compound & space group & system & theory & remark & result \\
\hline
CuTeSeCl & P21/c & sheet, 2 layers & r²SCAN+D4 & - & VBM depth below vacuum 5.4 eV \\
Ca7Pd2Au2 & Imm2 & (010) surface, 15.2 Å film & DFT-r2SCAN & - & electron work function 3.1 eV \\
In3GaB4As6Sb2 & P1 & - & DFT-r2SCAN & - & reflectivity at 589 nm 39.00 %; 589 nm refractive index 4.218; extinction coefficient κ (λ = 589 nm) 0.658; 193 nm refractive index 1.280; extinction coefficient κ (λ = 193 nm) 2.665 \\
triclinic Ga₄In₄SSe₇ & P1, no. 1 & neutral S-on-Se antisite (site 1 of 7), 32-atom cell, from the pure elements & rVV10 & doubtful: it relaxed to a cell whose proportions differ from the given one's by over 8% & E_form -0.2 eV \\